Crystal & System & Functional & Remark & Energy of reaction (final minus initial state) [eV] \\
\hline
As DB with one Al, one Ga and one In back bond near the Al2O3/As-terminated In0.5Ga0.5As(001) interface & 1.0 Å into the In0.5Ga0.5As from interface 2, the lower As-terminated (001) face of In0.5Ga0.5As against Al2O3, total charge 0, reaction: As• + H2S → As-SH + H & RPBE & one path at one site in one model; the released atom ends up bonded, not free; an end point may not be fully relaxed; the path dips below its start; the path dips below its end; not checked against measurements & 0.24 \\